We ran r²SCAN on a-Si₀.₈Ti₀.₂O₂ in contact with GaN (remark: a learned potential made the glass) and found that its dielectric layer mass density is 2.36 g/cm3 and its ε_inf (insulator) is 2.44.
We ran r²SCAN on Zr₁₂O₁₃ (C2) and found that its G-modulus is 127 GPa and its E-modulus is 317 GPa.